First-principles data

Crystal & Space group & Method & Result \\
\hline
orthorhombic Ti$_{3}$Be & Immm, orthorhombic & DFT-PBE & mean distance from Ti to its 12 nearest neighbours 2.836 Å \\
monoclinic TiNb$_{2}$TaAl$_{8}$ & Cm, monoclinic & DFT-PBEsol & mean distance from Ti to its 12 nearest neighbours 2.826 Å; mean distance from Nb to its 12 nearest neighbours 2.838 Å \\
monoclinic TiAg & C2/m, monoclinic & DFT-PBE & mean distance from Ti to its 12 nearest neighbours 2.898 Å; mean distance from Ag to its 12 nearest neighbours 2.906 Å \\
HfTiCo₃GeSi₃ & Pm & DFT-PBE & mean distance from Ti to its 12 nearest neighbours 2.784 Å; mean distance from Hf to its 12 nearest neighbours 2.819 Å \\